Task: estimate the HSE06@PBE result for GaAl3Sb4 (Pm).
Answer: computed lowest direct band-gap energy E_dir 1.125 eV